Simulation summary

Compound & Space group & Functional & Result \\
\hline
Ta$_5$Nb$_2$W$_5$ & C2/m & DFT (r2SCAN) & plasma frequency 5.90 eV; rms Fermi velocity 5.24 ×10⁵ m/s; resistivity times mean free path 8.25 ×10⁻¹⁶ Ω m²; lowest plasma frequency 5.62 eV; highest plasma frequency 6.05 eV; resistivity times mean free path along best axis 7.78 ×10⁻¹⁶ Ω m² \\
LiTl$_2$MnF$_6$ & I4/mmm & r²SCAN+U & mean spins with what they induce (Mn) 4 μB \\
C$_{13}$H$_{11}$CdCl$_2$NO$_5$ & P2$_1$ & hybrid DFT (HSE06) & calculated band gap 4.07 eV \\
Rb$_2$HfIBr$_5$ & I4mm & r²SCAN shifted to the HSE06 gap+SOC & refractive index at 589 nm (across c) 1.96; refractive index at 589 nm (along c) 2.00 \\
BaDyFe$_4$O$_7$ & P1 & r²SCAN+U & bulk over shear modulus 3.26; longitudinal sound speed 5.18 km/s; transverse sound speed 2.42 km/s; mean sound speed 2.72 km/s; Debye temperature 337 K; minimum lattice thermal conductivity 0.97 W/(m K) \\
RhCu & Pmmn & DFT (r2SCAN) & volume 12.8 Å³/atom \\
TaAl & P2$_1$/m & DFT (r2SCAN) & field gradient Vzz (Ta) -19.5 ×10²¹ V/m²; field gradient's asymmetry (Ta) 0.90; quadrupole coupling size (Ta) 1496 MHz; highest NQR line (Ta) 293 MHz; field gradient Vzz (Al) 1.69 ×10²¹ V/m²; field gradient's asymmetry (Al) 0.89 \\
SrY4Al5 & P4/mmm & DFT (r2SCAN) & elastic constant (C11) 72.2 GPa; elastic constant (C12) 47.3 GPa; elastic constant (C13) 47.4 GPa; elastic constant (C33) 75.0 GPa; elastic constant (C44) 60.6 GPa; elastic constant (C66) 64.9 GPa \\